Calculated properties

r2SCAN linear response, Monte Carlo predicts that NiCN₂ (Pnnm, No. 58) has a Néel point calculated by the linear-response method of 165 K.